Simulation summary

According to r2SCAN, W4CoSi (space group P4/mcc) has a formation energy of -0.07 eV/atom.
At the r2SCAN+rVV10 level, ScAgC$_{6}$Te$_{2}$ (space group P2$_{1}$/m, #11) shows a formation energy of -0.31 eV/atom.
According to r2SCAN+rVV10, the cesium nickel germanide Cs$_{2}$Ni$_{33}$Ge$_{15}$ (space group P-3m1, #164) has a formation energy of -0.24 eV/atom.
At the r2SCAN level, the tungsten molybdenum beryllium boride WMo$_{6}$Be$_{6}$B$_{8}$ (space group P6$_{3}$/m, #176) shows a formation energy of -0.38 eV/atom.
At the r2SCAN level, PdPtGa$_{2}$ intermetallic (space group Fm-3m, #225) shows a formation energy of -0.56 eV/atom.
At the r2SCAN+rVV10 level, the tantalum tungsten oxide Ta$_{2}$W$_{2}$O$_{11}$ (space group R-3m, #166) shows a formation energy of -2.65 eV/atom.
According to r2SCAN+rVV10, the lanthanum protactinium carbide LaPa$_{3}$C$_{4}$ (space group P4/mmm, #123) has a formation energy of -0.36 eV/atom.
At the r2SCAN level, CeNiGa (space group P-62m) shows a formation energy of -0.60 eV/atom.